Simulation summary

According to rev-vdW-DF2, SiH₄* → SiH₃* + H* on F-precovered, Si-terminated tetragonal MoSi₂(112) (14.5 F/nm²) (1.24 nm² cell) (remark: the layer has a lower arrangement that the search missed; the barrier may be too high, as the path starts above the reactants' lowest state; the saddle has no imaginary mode on a rigid slab; the surface itself rearranges; the layer rearranges into a higher form than its reference, and a lower one may exist; may include a further rebuilding of the surface) has a transition-state Si–H bond length for the bond being broken of 2.46 Å, a net adsorbate charge at the transition state from Bader analysis of -0.01 e and a zero-point energy contribution to the forward activation barrier of 0.03 eV.